Calculations on LiOsPt$_{2}$ (#187) with r2SCAN meta-GGA yield a mass per unit volume of 17.07 g/cm3, an energy relative to competing phases of 293 meV atom⁻¹, a cohesive energy of the solid of 5.38 eV atom⁻¹ and an electronic density of states at the Fermi level N(E$_{F}$) of 0.60 per eV per atom.

With r2SCAN meta-GGA, we obtain for hcp PtH a mass per unit volume of 18.01 g/cm3, an energy relative to competing phases of 280 meV atom⁻¹, a cohesive energy of the solid of 3.73 eV atom⁻¹ and an electronic density of states at the Fermi level N(E$_{F}$) of 0.24 per eV per atom.

With r2SCAN+rVV10, we obtain for CsInSiS4 (P4/nbm) a mass per unit volume of 3.15 g/cm3 and a cohesive energy of the solid of 3.94 eV atom⁻¹.

Calculations on ThRu$_{2}$Sn$_{2}$ (#139) with r2SCAN meta-GGA yield a mass per unit volume of 10.33 g/cm3, an energy relative to competing phases of 141 meV atom⁻¹, a cohesive energy of the solid of 5.36 eV atom⁻¹ and an electronic density of states at the Fermi level N(E$_{F}$) of 0.45 per eV per atom.

Calculations on Sr$_{2}$H$_{2}$(BH$_{4}$)I (#160) with r2SCAN meta-GGA yield a mass per unit volume of 2.97 g/cm3 and a cohesive energy of the solid of 3.19 eV atom⁻¹.

Calculations on LiInTiS$_{4}$ (#74) with r2SCAN meta-GGA yield a mass per unit volume of 3.44 g/cm3, an energy relative to competing phases of 53 meV atom⁻¹ and a cohesive energy of the solid of 4.16 eV atom⁻¹.

Calculations on LaI (#166) with r2SCAN+rVV10 yield a mass per unit volume of 6.66 g/cm3, an energy relative to competing phases of 81 meV atom⁻¹, a cohesive energy of the solid of 4.05 eV atom⁻¹ and an electronic density of states at the Fermi level N(E$_{F}$) of 0.61 per eV per atom.

Calculations on YIrC$_{2}$ (#38) with r2SCAN meta-GGA yield a mass per unit volume of 9.34 g/cm3, an energy relative to competing phases of 96 meV atom⁻¹, a cohesive energy of the solid of 7.00 eV atom⁻¹ and an electronic density of states at the Fermi level N(E$_{F}$) of 0.23 per eV per atom.

Calculations on LiRuIr2Zn2 (Amm2) (no spin) with r2SCAN meta-GGA yield a mass per unit volume of 12.82 g/cm3, a cohesive energy of the solid of 4.30 eV atom⁻¹ and an electronic density of states at the Fermi level N(E$_{F}$) of 0.938 per eV per atom.

Calculations on Mg2HfRu2 (I4/mmm) with r2SCAN meta-GGA yield a mass per unit volume of 8.44 g/cm3, an energy relative to competing phases of 84 meV atom⁻¹, a cohesive energy of the solid of 4.81 eV atom⁻¹ and an electronic density of states at the Fermi level N(E$_{F}$) of 0.70 per eV per atom.

Calculations on Ac$_{2}$Cu (#166) with r2SCAN meta-GGA yield a mass per unit volume of 7.97 g/cm3, a cohesive energy of the solid of 3.72 eV atom⁻¹ and an electronic density of states at the Fermi level N(E$_{F}$) of 1.117 per eV per atom.

Calculations on BaCO3 (R32) with r2SCAN meta-GGA yield a mass per unit volume of 3.85 g/cm3 and a cohesive energy of the solid of 6.01 eV atom⁻¹. Measurements on BaCO3 (witherite, Pnma) find a density of 4.2865 g/cm³.

Calculations on ThZnGe (#194) with r2SCAN meta-GGA yield a mass per unit volume of 9.48 g/cm3, an energy relative to competing phases of -46 meV atom⁻¹, a cohesive energy of the solid of 4.45 eV atom⁻¹ and an electronic density of states at the Fermi level N(E$_{F}$) of 0.21 per eV per atom.

With r2SCAN meta-GGA, we obtain for Sr$_{5}$Hg$_{2}$Si (#140) a mass per unit volume of 5.08 g/cm3, a cohesive energy of the solid of 2.23 eV atom⁻¹ and an electronic density of states at the Fermi level N(E$_{F}$) of 0.627 per eV per atom.

With r2SCAN meta-GGA, we obtain for In$_{2}$IBr (#12) a mass per unit volume of 5.13 g/cm3, an energy relative to competing phases of 3 meV atom⁻¹ and a cohesive energy of the solid of 2.50 eV atom⁻¹.

Calculations on PbPtO3 (Pnma) with r2SCAN meta-GGA yield a mass per unit volume of 10.84 g/cm3, an energy relative to competing phases of 40 meV atom⁻¹ and a cohesive energy of the solid of 4.28 eV atom⁻¹.